Calculated properties

Within ωB97M-V//ωB97X-D3(BJ), the gas-phase reaction Si(OCH3)3(CH2CH2CH3) + Si(NH2)4 → Si(NH2)(OCH3)2(CH2CH2CH3) + Si(NH2)3(OCH3) (second reactant: a molecular model of an amino group; surface modeled: silicon nitride) (remark: not checked against measurements; a lower saddle may exist) is found to have a relative enthalpy ΔH of the singlet TS in step 2 of 2 at 298 K (separated reactants as zero) of 67.6 kJ mol⁻¹.
Within r2SCAN+rVV10, polar o-HfO2 with 6.25% of the cations replaced by Si (biaxially strained (+1%) (111) film, single Hf30Si2O64 SQS, coherent polarization reversal, O-crossing path through Pbcm (cation planes traversed)) is found to have an anion switching displacement relative to the cations (mean) of 0.845 Å and an average dynamical charge per anion along the switching path of -2.05 e.
Within r2SCAN with a full core hole, an O atom (neighbours Ga at 1.92 Å (which has 4 O), In at 2.12 Å (5 O), In at 2.15 Å (5 O); 2.53 Å from the defect) at an O vacancy (charge 0; the missing O was bonded to 3 Ga; nearest metals Ga at 1.5 Å, Ga at 1.7 Å, Ga at 2.5 Å, In at 3.0 Å and Ga at 3.3 Å) in amorphous In-Ga-O with In:Ga = 1:1 (1 eV smearing, energy calibration from the experimental ZnO peak position) (remark: such values missed their lab check; a learned potential made the glass) is found to have an O K-edge XANES onset energy at σ = 0.25 Mb of 530.97 eV, a centroid energy of the O K-edge absorption spectrum between 528 and 548 eV of 538.41 eV, an O K-edge XAS peak position (1st of 4 peaks) of 533.2 eV, an O K-edge absorption peak energy (2nd of 4 peaks) of 535.9 eV, an energy of the 3rd of 4 absorption maxima at the oxygen K edge of 538.2 eV and an energy of the 4th of 4 peaks in the oxygen K-edge X-ray absorption spectrum of 542.9 eV.
The removal of one surface atom as ZnF2(g) on initially bare a-InGaZnO4 with 12.0 HF adsorbed per nm² (A = 1.16 nm² per surface cell) was studied in r2SCAN+rVV10 (remark: not checked against measurements; a rebuilt layer, which a real surface needn't reach; an upper bound; one patch of a glass that a learned potential made), where its E_removal (easiest site found, any ligands from the surface) equals 3.66 eV.
Within DFT (PBEsol), the (130) twin grain boundary in monoclinic HfO2 (remark: not checked against measurements; a lower structure may exist) is found to have a W_sep of 2.67 J/m².
The reaction O-H* + HfCpCl3 → O-HfCl3* + CpH (HfCpCl3 = trichloro(cyclopentadienyl)hafnium) at a full inhibitor layer of (dimethylamino)trimethylsilane (bound by SiMe3(NMe2) + H* → SiC3H9* + C2H7N; 2.8 per nm²), less one molecule per cell, on amorphous SiO2 with 4.1 OH per nm² (1.45 nm² cell, gas at 10 Pa) was studied in transition-state theory on HSE06-D3(BJ)//r2SCAN+rVV10 (remark: not checked against measurements; one patch of a glass that a learned potential made; the slab has a lower form; with estimated vibrations), where its log10 k_fwd (k_fwd in s⁻¹, adsorbed reactant) at 250 °C equals -3.1.
Within B3LYP-D4/C-PCM, TS3 (SiF3-OSi(OH)F2 + HF, Si–O cleavage path, SiO2 cluster model, aq.) (3 further explicit waters, etchant at 1 mol/L, associative path; at this point: H transfer) is found to have a Si–O_LG distance (LG: leaving group) of 1.859 Å and a magnitude of the unstable-mode frequency of 371 cm-1.
Within B3LYP-D4/C-PCM with 12 explicit outer waters, [HfCl2(OH)2(H2O)2](aq) (octahedral structure, 2S + 1 = 1) is found to have a Hf–Cl bond length (avg.) of 2.509 Å, a mean Hf–OH bond distance of 2.005 Å, a mean Hf–O(water) bond distance of 2.237 Å, a number of hydrogen bonds donated to outer-sphere water molecules of 5 and a number of solute–outer water hydrogen bonds with the solute as acceptor of 2.
Within ωB97M-V/SMD//B3LYP-D4 with no outer waters, aqueous [La(HPO4)(H2O)8]⁺ (capped square antiprismatic, singlet, ligand bound by 1 phosphoryl O, protonated at phosphoryl O; ligand, in any protonation state: phosphate) is found to have a Wiberg bond order from La to the ligand's phosphoryl O of 0.36, a lowest La–O(H2O) WBI of 0.21 and a La–H₂O Wiberg bond order (highest value) of 0.26.
Within ωB97M-V//ωB97X-D3(BJ), the gas-phase dissociation SiH3(OPh)⁻ → SiH2(OPh) + H⁻ (remark: not checked against measurements; the ion is at best metastable) is found to have an energy change on dissociation at 0 K of 2.44 eV.
Within r2SCAN + a Boltzmann size-effect model, hexagonal TaB2 (monocrystalline with (10-10) top facet, current flow along [-12-10], zero surface specularity) (remark: not checked against measurements; its bulk resistivity comes from a calculation that missed its lab check) is found to have a 295 K resistivity of a 5 nm-thick film of 17.0 micro-ohm cm, a 295 K resistivity of a 10 nm-thick film of 14.4 micro-ohm cm and a 295 K resistivity of a 20 nm-thick film of 13.0 micro-ohm cm.
AlN (wurtzite), Be content 25% and Sn content 25% of cation sites (fully relaxed, single Al24Be12Sn12N48 SQS) was studied in r2SCAN+rVV10 (remark: this method missed its lab check), where its basal-plane high-frequency permittivity ε_∞,11, 3 ∥ c equals 5.12 and its ε∞ (E ∥ c) equals 5.32.
Within LAK on r2SCAN geometries, an O atom (bonded to 3 In and 1 Zn; 2.63 Å from the defect) at an O vacancy (charge 0; the missing O was bonded to 4 In; nearest metals In at 1.9 Å, In at 2.1 Å, In at 2.2 Å, In at 2.4 Å and Zn at 3.5 Å) in amorphous In-Zn oxide (In:Zn = 1:1) (remark: such values missed their lab check; a learned potential made the glass; it may ionize in a larger cell) is found to have a C_Q (e²qQ/h) of ¹⁷O of 2.41 MHz.
the bond scission of adsorbed CH3CH2CH2C that gives CH3CH2CHC* and H* on rhodium (211) was studied in r2SCAN+rVV10//rev-vdW-DF2 (remark: not checked against measurements; the slab's lower magnetic state isn't used), where its ΔE_rxn (species adsorbed separately) equals -0.16 eV.
Within hybrid DFT (HSE06), a Cu dopant on a Ti site in cubic SrTiO3 [Pm-3m] (remark: less sure for a partly filled d or f shell; a charge may not be stable; the host's gap is unsure; this method missed its lab check) is found to have a triple acceptor level (2-/3-) above E_v of 3.23 eV and a triple acceptor level (2-/3-) below E_c of 0.11 eV.
Within r2SCAN+rVV10, 6-atom tungsten cluster on an unsupported MoS2 monolayer with one out of 16 upper-layer S atoms missing (most stable configuration found, no reaction with the surface) (remark: this method missed its lab check; the program warned about an electronic state) is found to have an energy per atom above the bulk-metal reference of 2.86 eV and a mean adsorption energy per atom relative to free atoms (positive = exothermic) of 5.49 eV.